First-principles data

alpha-Al₂O₃, substitutional C on the Al site (CAl), charge +2, spin 1/2, about C1 symmetry, nucleus: Al with 6 O at 1.83 to 1.97 Å, 1.86 Å from the atom with the most spin by DD-PBE0 on HSE06 geometries (remark: the isotropic part lacks core polarization) → isotropic component of the aluminum-27 hyperfine interaction -26.6 MHz, axial part b of the aluminum-27 hyperfine interaction (A∥ = A_iso + 2b) 1.25 MHz
2H-AlN, N vacancy (VN), charge -2, spin 1/2, about Cs symmetry, nucleus: Al with 4 N at 1.86 to 1.90 Å, 5.24 Å from the atom with the most spin, mean of 2 alike by r²SCAN on HSE06 geometries (remark: the isotropic part lacks core polarization) → isotropic component of the aluminum-27 hyperfine interaction 30.2 MHz, axial part b of the aluminum-27 hyperfine interaction (A∥ = A_iso + 2b) 1.77 MHz